magnesium copper tin germanide (Mg4Cu2SnGe) (space group P-6m2, hexagonal) / DFT-LDA / density of states within about 0.2 eV of the Fermi level 0.360 states/eV per atom
La2 O1 S1 Te1 (space group Ima2, orthorhombic) / GGA-PBEsol (remark: doubtful) / mean electronic relative permittivity 7.909 / long-wavelength refractive index (mean over directions) 2.812
silver gallium aluminum selenide (Ag2GaAlSe4) (space group I-42m, tetragonal) / PBE0+SOC / calculated band gap 1.9 eV
Ir6Ge2Si (space group P-6) / r2SCAN meta-GGA / density of states within about 0.2 eV of the Fermi level 0.910 states/eV per atom
KNa2AuS2 (space group Pnnm) / N12 / volume 28 Å³ per atom
HfTi2V6Mn3 (space group Immm), -2.4% biaxial strain in the (001) plane / r2SCAN meta-GGA / longest distance from Ti to its first shell of neighbours 3.054 Å / strain normal to the (001) plane 1.954 %
CsKNa3H5 (space group Cm) / GGA-PBEsol / formation energy -0.2 eV per atom
P1 Se4 Y1 (space group P-1, triclinic), at p = 0.5 GPa / r2SCAN+D3(BJ) / lowest optical phonon at the zone centre (negative if imaginary) 56.53 cm⁻¹
Mg3Cu2In (space group P4/mmm), +0.75% biaxial strain in the (001) plane / GGA-PBEsol (remark: doubtful: the k-mesh, or the interpolation on it, may be too coarse; without LO-TO splitting) / highest zone-center phonon 264 cm⁻¹
VCoGe (space group F-43m) / PET-OMAD-S (machine-learned potential) / bulk modulus 177 GPa
yttrium indium selenide (YInSe3) (space group Pnma, orthorhombic) / r2SCAN+D3(BJ)-ATM / static dielectric constant 27
gallium indium arsenide (GaInAs2) (space group R-3m, rhombohedral) / PET-MAD-S 1.6 (machine-learned potential) / formation energy -0.1 eV per atom
iron gallium silicide (FeGaSi) (space group F-43m, cubic) / PBEsol+SOC / density of states within about 0.2 eV of the Fermi level 0.783 states/eV per atom
beta-HfMo2O8 (space group C2/c), +1.5% uniaxial strain along [100] / PET-OMat-S (machine-learned potential) (remark: without LO-TO splitting) / highest zone-center phonon 945 cm⁻¹
intermetallic SrLaPd2 (space group P4/mmm, tetragonal) / PBEsol+SOC / density of states within about 0.2 eV of the Fermi level 0.520 states/eV per atom
Lu6 O12 Te1 (space group R-3, rhombohedral) / r2SCAN meta-GGA / calculated band gap 3.2 eV